{"formula": "Co2Ge", "sg": "Pnma", "xc": "HISS", "calculated band gap [eV]": 0.0, "experimental value": "Co2Ge (hexagonal, P63/mmc): band gap 0 eV (metallic, no gap)"}